Simulation summary

## Au(111)/cubic CuI(111)A contact, lattice match 3
r2SCAN+rVV10 with HSE06 band edges results
remark: this method failed a lab check: a barrier's change between two metals on one substrate
electron barrier: 1.85 eV
hole barrier: 0.703 eV

## Fm-3m VN(100) on I4/mmm Ba2SnO4(001)
r2SCAN+rVV10 with HSE06 band edges results
remark: this method failed a lab check: a barrier's change between two metals on one substrate
electron barrier: 1.01 eV
hole barrier: 3.41 eV

## R-3m Y2C(10-14) on P4/nmm WO3(001)
r2SCAN+rVV10 with HSE06 band edges results
remark: this method failed a lab check: a barrier's change between two metals on one substrate
electron barrier: -0.614 eV
hole barrier: 2.28 eV

## PtSn2(111)/tetragonal BaTiO3(210) contact
r2SCAN+rVV10 with HSE06 band edges results
remark: this method failed a lab check: a barrier's change between two metals on one substrate
electron barrier: 0.267 eV
hole barrier: 3.02 eV

## film of CuAu(101) on SnO2(101)
r2SCAN+rVV10 with HSE06 band edges results
electron barrier: 0.0334 eV

## P63/mmc Sr(0001) on I4/mmm Cs2HgO2(101), fit 3
r2SCAN+rVV10 with HSE06 band edges results
remark: this method failed a lab check: a barrier's change between two metals on one substrate
electron barrier: 0.288 eV
hole barrier: 3.12 eV

## VTe2/single-layer HfS2 junction
r2SCAN+rVV10 with HSE06 band edges results
remark: this method failed a lab check: a barrier's change between two contacts, against spectra
electron barrier: 0.274 eV
hole barrier: 1.78 eV

## Ru on CdS(0001)
r2SCAN with HSE06 band edges results
remark: this method failed a lab check: a barrier's change between two contacts on one III–V crystal; this method failed a lab check: a barrier's change between two nitrides or other such compounds on Si or Ge
electron barrier: -0.362 eV
hole barrier: 2.53 eV
experimental value: Ru on CdS: Schottky barrier for electrons 0.75 eV (n-type, in hydrogen atmosphere)

## Zr5Si3 deposited on CdTe(001)
r2SCAN with HSE06 band edges results
remark: this method failed a lab check: a barrier's change between two contacts on one III–V crystal; this method failed a lab check: a barrier's change between two nitrides or other such compounds on Si or Ge
electron barrier: 0.350 eV
hole barrier: 0.893 eV

## bcc W(111)/Te4O9(0001) contact
r2SCAN+rVV10 with HSE06 band edges results
remark: this method failed a lab check: a barrier's change between two metals on one substrate
electron barrier: 1.23 eV
hole barrier: 2.39 eV

## TiC(100)/single-layer SnS junction
r2SCAN+rVV10 with HSE06 band edges results
remark: this method failed a lab check: a barrier's change between two contacts, against spectra
electron barrier: 1.41 eV
hole barrier: 0.733 eV

## ZrSiS/single-layer MoTe2 junction
r2SCAN+rVV10 with HSE06 band edges results
remark: this method failed a lab check: a barrier's change between two contacts, against spectra
electron barrier: 1.07 eV
hole barrier: 0.310 eV

## hexagonal Co(10-10)/AlInAs2(100) [zincblende (110)] contact, lattice match 2
r2SCAN+rVV10 with HSE06 band edges results
remark: this method failed a lab check: a barrier's change between two metals on one substrate
electron barrier: 0.521 eV
hole barrier: 0.877 eV

## V2B3(111)/SnS2(0001) contact
r2SCAN+rVV10 with HSE06 band edges results
remark: this method failed a lab check: a barrier's change between two metals on one substrate
electron barrier: 0.665 eV
hole barrier: 1.62 eV

## Pb(100)/SnO(001) contact
r2SCAN+rVV10 with HSE06 band edges results
remark: this method failed a lab check: a barrier's change between two metals on one substrate
electron barrier: -0.224 eV
hole barrier: 0.466 eV

## Fm-3m CoSi2(110) on Pnma Ca2GeO4(010)
r2SCAN+rVV10 with HSE06 band edges results
remark: this method failed a lab check: a barrier's change between two metals on one substrate
electron barrier: 1.32 eV
hole barrier: 4.13 eV